Calculated properties

Q: What does SevenNet-0 (machine-learned potential) give for hcp In (#194)?
A: The total energy with respect to the R-3m structure is 0.00 meV atom⁻¹.